HSE06 run on AuAg2Zn (I4/mmm, no. 139), fixed AuCu2Zn cell finished: theoretical electronic band gap = 0.00 eV
PBEsol run on MoRhNi (P6_3/mmc, no. 194) finished: theoretical electronic band gap = 0.00 eV
HSE06 run on NaCd2InSe3S (Cm, no. 8) finished: theoretical electronic band gap = 2.02 eV
HSE06+D3(BJ) run on CdHg5S4Se2 (P1, no. 1) finished: theoretical electronic band gap = 1.65 eV